lanthanum oxyorthosilicate (C2/c, monoclinic), fluorine replacing oxygen, 4e (0, 0.25, 0.25) / r²SCAN with HSE06 band edges / luminescence band width at 300 K for capture of a hole by the defect with charge 0: 0.58 eV